formula  symmetry  system  functional  remark  result
TaRu3Co2Al4  Amm2  -  HSE06  -  density of electronic states g(E) within roughly 0.2 eV on either side of the Fermi level 0.228 states/eV per atom; spin polarization around the Fermi energy 4.64 %
TaSn2TiS8  P2/m, #10  isolated sheet, 1 monolayer  LDA  doubtful  density of electronic states g(E) within roughly 0.2 eV on either side of the Fermi level 0.193 states/eV per atom
Sn2Rh2Ce(100) slab  P4/nmm, #129  4.4 Å thin film  mBEEF  -  density of electronic states g(E) within roughly 0.2 eV on either side of the Fermi level 0.847 states/eV per atom; spin polarization around the Fermi energy 26.88 %; max. atomic spin moment ms 0.640 μB
ZnBa2(101) slab  I4/mcm, #140  11.0 Å thin film  LDA  -  density of electronic states g(E) within roughly 0.2 eV on either side of the Fermi level 1.172 states/eV per atom
NbGeAs  P4/nmm, #129  -  HSE06  -  density of electronic states g(E) within roughly 0.2 eV on either side of the Fermi level 0.227 states/eV per atom
Mo3Nb2Ta(010) slab  Amm2, #38  8.0 Å thin film  r2SCAN+SOC  -  density of electronic states g(E) within roughly 0.2 eV on either side of the Fermi level 0.937 states/eV per atom
AlCuRh2  Fm-3m, #225  -  r2SCAN+D3(BJ)  -  density of electronic states g(E) within roughly 0.2 eV on either side of the Fermi level 0.889 states/eV per atom; average Fermi velocity 3.867 10⁵ m/s
TaCs2Br6(0001) slab  P-3m1, #164  12.5 Å thin film  PBEsol  -  density of electronic states g(E) within roughly 0.2 eV on either side of the Fermi level 1.066 states/eV per atom
Ni3Pd(010) slab  C2/m, #12  7.7 Å thin film  LDA  -  density of electronic states g(E) within roughly 0.2 eV on either side of the Fermi level 1.828 states/eV per atom; spin polarization around the Fermi energy -81.30 %; max. atomic spin moment ms 0.839 μB
Al3Cu2CoZrSc2  Amm2, #38  -  TM  -  density of electronic states g(E) within roughly 0.2 eV on either side of the Fermi level 0.944 states/eV per atom
Ni2PdPt(11-20) slab  R-3m, #166  4.0 Å thin film  r2SCAN  -  density of electronic states g(E) within roughly 0.2 eV on either side of the Fermi level 0.995 states/eV per atom; spin polarization around the Fermi energy -65.49 %; max. atomic spin moment ms 1.026 μB
AlCo3Mn2(010) slab  Cmmm, #65  11.9 Å thin film  HSE06  -  density of electronic states g(E) within roughly 0.2 eV on either side of the Fermi level 0.462 states/eV per atom; spin polarization around the Fermi energy -41.08 %; max. atomic spin moment ms 3.884 μB